rVV10 predicts that In3GaSe2S2 (R3m) (+3% uniaxial strain along [11-20]) has a strain energy per atom of 4.278 meV atom⁻¹ and a tension-positive uniaxial stress of 1.616 GPa. r²SCAN+SOC gives Zn2LaMg2 (I4/mmm, No. 139) (biaxially strained by -3% in the (110) plane) (remark: doubtful) a strain energy per atom of 13.62 meV atom⁻¹. GGA-PBEsol gives ordered BeS0.5Se0.5 (P-4m2, No. 115) (+1.6% strain along [110], no Poisson relaxation) a strain energy per atom of 1.509 meV atom⁻¹ and a tension-positive uniaxial stress of 2.287 GPa. r²SCAN predicts that Ga6P2AsSb3 (P3m1, No. 156) (ε_[0001] = +3.6%, uniaxial) has a strain energy per atom of 11.95 meV atom⁻¹ and a tension-positive uniaxial stress of 4.238 GPa. r²SCAN gives CaIrO3-type MgGeO3 (biaxially strained by +1% in the (010) plane) a strain energy per atom of 2.724 meV atom⁻¹ and an average in-plane stress (σ_xx + σ_yy)/2 (tensile > 0) of 4.709 GPa. GGA-PBEsol gives HgCd2Se3 (Cc, No. 9) ((001) biaxial strain, ε_∥ = +1.5%, ε_⊥ = 0) a strain energy per atom of 4.467 meV atom⁻¹ and an average in-plane stress (σ_xx + σ_yy)/2 (tensile > 0) of 1.644 GPa. TM gives α-PbO2-type GeO2 (shear strain of +3.6% between the [001] and [010] directions) a strain energy per atom of 3.551 meV atom⁻¹ and a shear stress τ of 4.006 GPa. r²SCAN+D3(BJ) gives WSTe (R3m, No. 160) (biaxially strained by +2% in the (0001) plane) a strain energy per atom of 11.36 meV atom⁻¹ and an average in-plane stress (σ_xx + σ_yy)/2 (tensile > 0) of 4.092 GPa. CHGNet 0.3.0 (machine-learned potential) gives bct Si (I4/mmm) (+0.75% uniaxial strain along [001]) a strain energy per atom of 0.468 meV atom⁻¹ and a tension-positive uniaxial stress of 0.870 GPa. r²SCAN+D3(BJ)-ATM predicts that RbBrF6 (R-3m, No. 166) (biaxially strained by +1.5% in the (10-10) plane) has a strain energy per atom of 0.900 meV atom⁻¹ and an average in-plane stress (σ_xx + σ_yy)/2 (tensile > 0) of 0.577 GPa. PET-OMat-S (machine-learned potential) predicts that La4PAsSb2 (P2/m) (+1% uniaxial strain along [001], other dimensions held) has a strain energy per atom of 0.973 meV atom⁻¹ and a tension-positive uniaxial stress of 0.965 GPa. r²SCAN gives chalcopyrite InCuS2 (biaxially strained by -3% in the (100) plane) a strain energy per atom of 9.368 meV atom⁻¹ and an average in-plane stress (σ_xx + σ_yy)/2 (tensile > 0) of -2.402 GPa. rev-vdW-DF2 gives γ-InSe (ε_[11-20] = -1.6%, uniaxial) a strain energy per atom of 1.373 meV atom⁻¹ and a tension-positive uniaxial stress of -0.874 GPa. PET-OMAD-S (machine-learned potential) gives ScHf2N (P63/mmc, No. 194) (ε_[11-20] = +1.2%, uniaxial) a strain energy per atom of 1.486 meV atom⁻¹ and a tension-positive uniaxial stress of 2.272 GPa. PET-OMat-S (machine-learned potential) predicts that AlBN2 (Pmc21) (-3.6% biaxial strain in the (100) plane) has a strain energy per atom of 43.48 meV atom⁻¹ and an average in-plane stress (σ_xx + σ_yy)/2 (tensile > 0) of -24.28 GPa. PET-OMat-S (machine-learned potential) gives ZnMoNbTi (P4mm, No. 99) (ε_[001] = -2%, uniaxial) a strain energy per atom of 2.398 meV atom⁻¹ and a tension-positive uniaxial stress of -2.329 GPa. PBEsol+D3(BJ) gives In2S3 (Imm2, No. 44) (ε_[100] = +1%, uniaxial) a strain energy per atom of 0.364 meV atom⁻¹ and a tension-positive uniaxial stress of 0.608 GPa. MACE-MPA-0+D3(BJ) (machine-learned potential) gives As2Se3 (C2/m, No. 12) (ε_[010] = -1%, uniaxial) a strain energy per atom of 0.469 meV atom⁻¹ and a tension-positive uniaxial stress of -0.618 GPa. EAM (force field) predicts that Au (Fm-3m, No. 225) (ε_[001] = -3%, uniaxial) has a strain energy per atom of 1.381 meV atom⁻¹ and a tension-positive uniaxial stress of -0.610 GPa. r²SCAN predicts that LuNaPo2 (R-3m, No. 166) (ε_[11-20] = +2.4%, uniaxial) has a strain energy per atom of 3.134 meV atom⁻¹ and a tension-positive uniaxial stress of 1.258 GPa. r²SCAN gives Ge2Sn4Se5Te (P3m1, No. 156) (biaxially strained by -1% in the (11-20) plane) a strain energy per atom of 1.153 meV atom⁻¹ and an average in-plane stress (σ_xx + σ_yy)/2 (tensile > 0) of -0.691 GPa. LDA gives SiS (Cmc21) (+1% biaxial strain in the (010) plane) a strain energy per atom of 1.614 meV atom⁻¹ and an average in-plane stress (σ_xx + σ_yy)/2 (tensile > 0) of 1.266 GPa. rVV10 gives 4H-SnS2 (P63mc) (+1.8% shear strain between [0001] and [1-100]) a strain energy per atom of 0.242 meV atom⁻¹ and a shear stress τ of 0.179 GPa. GGA-PBEsol gives chalcostibite CuSbS2 (ε_[100] = +3.6%, uniaxial) a strain energy per atom of 7.518 meV atom⁻¹ and a tension-positive uniaxial stress of 3.305 GPa. GGA-PBEsol gives chalcopyrite CuAlSe2 (I-42d) (+2.25% uniaxial strain along [110]) a strain energy per atom of 2.635 meV atom⁻¹ and a tension-positive uniaxial stress of 1.764 GPa. r²SCAN+rVV10 predicts that In2CaO4 (Fd-3m, No. 227) (biaxially strained by -1.2% in the (001) plane) has a strain energy per atom of 1.390 meV atom⁻¹ and an average in-plane stress (σ_xx + σ_yy)/2 (tensile > 0) of -1.331 GPa. GGA-PBEsol gives Sr2AlNbO6 (Fm-3m) (+3% uniaxial strain along [111]) a strain energy per atom of 9.217 meV atom⁻¹ and a tension-positive uniaxial stress of 8.326 GPa. rev-vdW-DF2 predicts that HfS3 (P21/m) (-4.5% uniaxial strain along [010]) has a strain energy per atom of 21.40 meV atom⁻¹ and a tension-positive uniaxial stress of -7.623 GPa. PET-OMat-S (machine-learned potential) predicts that Al2ScN3 (I-4m2, No. 119) (-2.25% strain along [100], no Poisson relaxation) has a strain energy per atom of 6.239 meV atom⁻¹ and a tension-positive uniaxial stress of -7.576 GPa. optB86b-vdW predicts that Sc2AgAsSe2 (I-4m2, No. 119) (+3% strain along [100], no Poisson relaxation) has a strain energy per atom of 5.087 meV atom⁻¹ and a tension-positive uniaxial stress of 2.032 GPa. r²SCAN gives alpha-Mg2C3 (shear strain of +4.5% between the [001] and [010] directions) a strain energy per atom of 2.169 meV atom⁻¹ and a shear stress τ of 1.236 GPa. Stillinger-Weber (force field) predicts that Hg3ZnS2Te2 (Pmm2) (-1.2% biaxial strain in the (001) plane) has a strain energy per atom of 1.376 meV atom⁻¹ and an average in-plane stress (σ_xx + σ_yy)/2 (tensile > 0) of -0.674 GPa.